AgLa2S4Tl (Cmcm)
functional: HSE
theoretical smallest direct band-gap energy Eg,dir: 2.36 eV
theoretical band gap in the presence of spin-orbit coupling: 2.00 eV
theoretical direct gap Eg,dir with spin-orbit coupling included: 2.34 eV

Co3F8K2 (C2/m)
functional: HSE
theoretical smallest direct band-gap energy Eg,dir: 4.93 eV